First-principles data

compound & symmetry & case & theory & remark & result \\
\hline
GaAl3P4 & P-43m & interstitial Cl, an ordered alloy & r²SCAN with HSE06 band edges & a lower state may be missing & (-/+) CTL above the VBM 1.39 eV; (-/+) CTL below the CBM 0.92 eV \\
fluorinated bixbyite Y2O3(111) surface (3.1 bridging F/nm²) & - & surface O atom (bonded to H and 3 Y; 0.5 Å below the adsorbate-free surface's top heavy atom) beside reacted acetic acid (split into C2H3O2 (on Y) and H (on O)), coverage 0.52 per nm² & HSE06 ΔSCF on r²SCAN+rVV10 geometries & its lab check passed, but had no case like this; other products may be lower & O 1s BE (vs. E_vac of the adsorbate-free surface, one-point calibration to experiment) 536.66 eV; E_B(O 1s) − E_B(substrate O 1s) 2.74 eV \\
amorphous multicomponent oxide with In, Ga and Zn cations in a mole ratio of 5:1:6 & - & O atom (bonded to 2 In and 2 Zn; 2.99 Å from the defect) at an O vacancy (charge 0; the missing O was bonded to 3 In and 1 Zn; nearest metals Zn at 1.6 Å, In at 2.1 Å, In at 2.3 Å, In at 2.8 Å and In at 2.9 Å) & HSE06 on r²SCAN geometries & such values missed their lab check; a learned potential made the glass & ¹⁷O C_Q 3.93 MHz \\
HfO2 & Pca21 & C on O's site next to Zr on Hf's site, charge -1, spin 1/2, on the O site with 4 Hf at a mean 2.18 Å, about C1 symmetry, nucleus: Hf with 6 O at 2.08 to 2.31 Å and 1 C at 2.22 Å, 2.22 Å from the atom with the most spin & PBEsol on HSE06 geometries & this charge is never the stable one; the electron may be partly the host's own & site spin magnetisation (Voronoi-cell integration) 0.035 electrons \\
4H-CSi & - & Sc dopant on a Si site complexed with a Mg dopant on a Si site (Sc_Si–Mg_Si), 4H polytype, charge 0, spin 3/2, on the hexagonal site of Si and the quasi-cubic site of Si, about Cs symmetry, nucleus: Si with 4 C at 1.85 to 1.89 Å, 3.49 Å from the atom with the most spin, mean of 2 alike & r²SCAN on HSE06 geometries & the ground state is unsure; the isotropic part lacks core polarization & isotropic HFCC of ²⁹Si 7.68 MHz; axial component b of the ²⁹Si hyperfine tensor (A∥ = a + 2b) -0.49 MHz \\
Al(N(CH3)2) adsorbed on Al-terminated D023-ZrAl3(110) & - & - & r²SCAN+rVV10//rev-vdW-DF2 & the same calculation in rev-vdW-DF2 missed its lab check & energy of formation from Al(s), CH4(g), NH3(g) and H2(g) 1.07 eV \\
O-site Cl dopant in amorphous InGaZnO (In/Ga/Zn = 1/3/6) & - & mean over sites & HSE06 hybrid DFT & a learned potential made the glass; not checked against measurements; a lower hop is often missed; one hop doesn't show how mobile it is; the sites that gave a value needn't be typical & minimum migration barrier for a single Cl hop in the +1 charge state 1.24 eV \\
Ir(CH2CHCH2)3* + H* → Ir(CH2CHCH2)2* + CH3CHCH2* on Ir(100) & - & - & rev-vdW-DF2 & this method missed its lab check; only an estimate, as no saddle converged & activation energy E_a (reference: reactants adsorbed separately) 0.38 eV \\
CdTe (cadmium telluride) & - & tellurium divacancy (v_Te–v_Te), in its lowest form at each charge & DD-r²SCAN & not checked against measurements & ΔV_rel (q = +2, E_F = E_V) 22.9 Å^3; relaxation volume (charge state +2, electron reservoir at the CBM) 49.8 Å^3; (dE_f/dε_∥)_min over orientations, (001) biaxial strain, tension positive, q = +2, E_F = E_VBM -47 meV/%; maximum dE_f/dε over defect orientations for biaxial tensile strain in the (001) plane, q = +2, E_F at the VBM -36 meV/%; rate of change of the formation energy with uniaxial-stress tensile strain along [110], q = +2, Fermi energy at the valence band edge, lowest value over orientations -34 meV/%; maximum strain derivative of the defect formation energy over orientations, uniaxial tension along [110], charge state +2, Fermi level at the VBM -11 meV/% \\
the reactant complex of the gas-phase ligand exchange TaH2(CH3)Cl2 + BH3 → TaH3Cl2 + BH2CH3 & - & singlet & r²SCAN-D4//ωB97X-D3(BJ) & not checked against measurements & enthalpy change from the free reactants at 298 K -169.0 kJ mol⁻¹ \\
GaN (gallium nitride) & - & Be interstitial complexed with a Mn dopant on a Ga site (Be_i–Mn_Ga), charge +1, Cs symmetry, local vibrational mode: the 2nd highest of 7 & HSE06 at r²SCAN's lattice & - & ν_harm 799 cm^-1 \\
Ta2AlC (tantalum aluminum carbide) & P63/mmc & B hopping between interstitial positions, at rest B takes a site of C and pushes that atom out & PBEsol on rescaled r²SCAN geometries & not checked against measurements; the lowest interstitial has a host atom off its site, which may take a high barrier to reach; in the undisturbed crystal it would dissolve less, bind to vacancies more strongly and perhaps move faster; reaching this path from the most stable site may cost more & migration energy E_m within the (001) plane excluding ZPE 1.09 eV; diffusion barrier in the (001) plane with r2SCAN zero-point correction 1.04 eV \\
Ni_3 cluster on the clean wurtzite ZnO(10-10) surface & - & unreacted with the surface & r²SCAN+rVV10 & this method missed its lab check; rests on an intact structure that is metastable against reacting with the surface; the heaped form may be barely stable, or a saddle & heaped or upright minus flat-lying energy difference 1.20 eV \\
substitutional Bi on the B site next to V_N in suspended monolayer h-BN & - & - & rev-vdW-DF2 & - & equilibrium charge state at midgap 0.00 e \\
the gas-phase reaction WCl5(NCMe) → WCl5 + MeCN & - & NCMe: acetonitrile & a collision-limit estimate on ωB97M(2)//PBE0-D3(BJ) & not checked against measurements; spin-orbit coupling is treated only roughly & upper bound on log10(k∞/s⁻¹) at 200 °C 8.7; upper bound on log10(k∞/s⁻¹) at 300 °C 10.2; upper bound on log10(k∞/s⁻¹) at 400 °C 11.2 \\
bixbyite-phase In2O3(111) after hydroxylation, with 3.4 OH/nm² in bridging positions & - & C atom (in C6H6N; bonded to H and 2 C; one of 5 alike) of the adsorbed product of the step OH* + aniline → NHPh* + H2O, coverage 0.56 per nm² & r²SCAN ΔSCF on r²SCAN+rVV10 geometries & not checked against measurements; the product may have lower forms & core-level C 1s binding-energy shift (relative to C bonded to H and 2 C in gaseous aniline, C-C 1.39 to 1.40 Å) -1.32 eV; initial-state part of the C 1s shift (relative to C bonded to H and 2 C in gaseous aniline, C-C 1.39 to 1.40 Å) 0.15 eV; final-state (screening) part of the C 1s shift (relative to C bonded to H and 2 C in gaseous aniline, C-C 1.39 to 1.40 Å) -1.47 eV \\
gaseous Ni(C2H5)Cl & - & - & PBE0-D3(BJ)//ωB97X-D3(BJ) & - & singlet–triplet gap (E_T − E_S) -0.2 kJ mol⁻¹ \\
non-crystalline In-Ga oxide of metal composition In:Ga = 2:1 & - & O atom (bonded to 3 Ga; 2.81 Å from the defect) at an O vacancy holding two H (charge +2; as one H on metal and a hydroxyl; the missing O was bonded to 2 In and 2 Ga; nearest metals Ga at 1.8 Å, Ga at 1.9 Å, In at 2.7 Å, In at 3.2 Å and Ga at 3.5 Å) & r2SCAN meta-GGA & such values missed their lab check; a learned potential made the glass; includes a lasting rearrangement of the glass & ¹⁷O C_Q 7.06 MHz; η_Q 0.43 \\
gaseous Ti(NHMe)(NMe2)3 & - & name: tris(dimethylamido)(methylamido)titanium & binary-encounter-Bethe (BEB) theory on G0W0 levels//ωB97X-D3(BJ) & not checked against measurements & Maxwellian-averaged ionization rate coefficient at an electron temperature of 2 eV 1.7e-15 m³/s; Maxwellian-averaged ionization rate coefficient at an electron temperature of 3 eV 1.1e-14 m³/s; Maxwellian-averaged ionization rate coefficient at an electron temperature of 5 eV 5.8e-14 m³/s; Maxwellian-averaged ionization rate coefficient at an electron temperature of 10 eV 2.7e-13 m³/s \\
gas-phase dissociative electron attachment e⁻ + Te(OH)(OtBu) → Te(OH)⁻ + OtBu & - & - & PBE0-D3(BJ)//ωB97X-D3(BJ) & not checked against measurements & 0 K thermochemical limit for the reaction 0.59 eV \\
amorphous SiO2 with 4.1 OH per nm² & - & band of the Si-O stretch of OH bonded to Si (the 2nd highest in wavenumber of 3 such; one mode per cell) at the reacting site after the step (O)2Hf(NEtMe)2* + H2O → (O)2Hf(NEtMe)(OH)* + HNEtMe (earlier: Hf(NEtMe)4 binds at O-H and loses NEtMe as HNEtMe, then the grafted group loses NEtMe as HNEtMe to another O-H), 1.5 nm² cell & r²SCAN+rVV10 & one small patch, and a learned potential made the glass; the product may have lower forms & mean length of the bonds involved in the stretch 1.595 Å; interatomic force constant along the bond axis, from the Cartesian Hessian 31.6 eV/Å²; share of the assigned vibration in the band 76 % \\
gaseous HfCl2(NH2)2 & - & name: diamidodichlorohafnium & binary-encounter-Bethe (BEB) theory on G0W0 levels//ωB97X-D3(BJ) & not checked against measurements & total electron-impact ionization cross section at 100 eV 16.3 Å²; total electron-impact ionization cross section at 200 eV 12.8 Å²; total electron-impact ionization cross section at 500 eV 7.44 Å²; total electron-impact ionization cross section at 1000 eV 4.49 Å² \\
reaction H2* + O* → OH* + H* on Si-terminated Mo3Si(110) precovered with 14.8 Si per nm² & - & 1.35 nm² cell & RPBE//rev-vdW-DF2 & the surface itself rearranges; the layer has a lower arrangement that the search missed; the barrier may be too high, as the path starts above the reactants' lowest state; a lower path, on which other bonds change too, may exist & activation energy E_a (reference: reactants adsorbed separately) 2.08 eV; E_a of the reverse step, with the products adsorbed apart as the reference 1.84 eV \\
the gas-phase addition OsO4 + SiH2Cl2 → OsO3(SiH2ClO)Cl & - & - & transition-state theory with Eckart tunneling on r²SCAN-D4//ωB97X-D3(BJ) & not checked against measurements; may be far slower at low pressure & log10(k_∞/cm³ molecule⁻¹ s⁻¹) at 100 °C -28.1; log10(k_∞/cm³ molecule⁻¹ s⁻¹) at 200 °C -25.1; log10(k_∞/cm³ molecule⁻¹ s⁻¹) at 300 °C -23.2; log10(k_∞/cm³ molecule⁻¹ s⁻¹) at 400 °C -21.8 \\
fluorinated r-GeO2(110) with 5.6 terminal F and 5.6 μ-F per nm² & - & etch step *GeF2 + *O + HF(g) + H2O(g) → *GeF2-F + *O-H + H2O(g) (HF splitting its H-F bond over GeF2 and O, with H2O as the proton's relay), at a site with one Ge that starts bonded to O at 1.84, O at 1.84, O at 1.86, O at 1.86, F at 1.92 and F at 1.92 Å, 1.07 nm² cell & HSE06-D3(BJ)//r²SCAN+rVV10 & sensitive to the slab's thickness & computed energy gap E_g of the thin slab with its surface states prior to the reaction 4.05 eV; E_HOMO − E_vac of the slab before reaction -10.79 eV; E_LUMO − E_vac of the slab before reaction -6.74 eV \\
CH3CHOH adsorbed on Ru(0001) precovered with 4.9 C2H5 per nm² & - & 1.02 nm² cell & r²SCAN+rVV10//rev-vdW-DF2 & the same calculation in rev-vdW-DF2 missed its lab check on clean surfaces; the layer has a lower arrangement that the search missed; the search may have missed a lower arrangement of the layer & formation energy referenced to gas-phase CH4, H2O and H2 1.79 eV; adsorption energy penalty vs. the clean surface (positive = weaker binding) 0.55 eV \\
P21/c-phase HfO2 with 6.25% of the cation sites taken by Sc and 3.12% of the anion sites taken by H & - & stress-free, one quasi-random Hf30Sc2O62H2 cell & r2SCAN meta-GGA & not checked against measurements & average ion-clamped dielectric constant ε_∞ 4.55 \\
m-O2Zr & - & N dopant on an O site complexed with a N dopant on an O site (N_O–N_O), charge +3, spin 1/2, on the O site with 3 Zr at a mean 2.09 Å and the O site with 3 Zr at a mean 2.09 Å, about C1 symmetry, nucleus: O with 4 Zr at 2.05 to 2.34 Å, 3.64 Å from the atom with the most spin & HSE06 hybrid DFT & - & ¹⁷O A-tensor eigenvalue of smallest magnitude -1.99 MHz; ¹⁷O HFC principal value A_ii (second largest in magnitude) -2.26 MHz; oxygen-17 hyperfine interaction tensor eigenvalue farthest from zero -7.59 MHz; core spin-polarisation contribution to A_iso(¹⁷O) 1.39 MHz \\
silylation channel of the gas-phase CrO2Cl2 + SiH2Cl2 reaction leading to CrO2(SiHCl2)Cl + HCl & - & - & ωB97X-D3(BJ) & a species has a lower, rearranged form & interatomic distance R(Cr-Si) of the newly created bond in the first product 2.37 Å; Mayer bond order of the first product's new chromium–silicon bond 0.79; Cr Hirshfeld charge (first product) 0.58 e \\
gas-phase oxidative addition of HBr to RhCl(CO)2 to form RhHBrCl(CO)2 & - & - & ωB97X-D3(BJ) & - & entropy change from separated reactants to the transition state on the singlet potential energy surface at 298 K and 1 bar -145.6 J/(mol K); zero-point energy correction to the activation enthalpy from separated reactants (singlet pathway) 1.6 kJ mol⁻¹ \\
a Ga vacancy near the interface of HfO2 on GaN(0001) & - & 3.5 Å into the GaN from interface 1, the Ga face, (0001), of GaN against HfO2, at a site bonded to 4 N & TASK & one site in one model; includes a wider rearrangement of the stack; a broken-symmetry spin state; the same calculation in HSE06 missed its lab check & Hubbard U of the defect level, U_eff, with q = 0 as the middle charge state -0.78 eV \\
gaseous NbF5(NHMe2) & - & name: (dimethylamine)pentafluoroniobium & ωB97M-V without VV10//ωB97X-D3(BJ) & - & dipole moment 5.01 D \\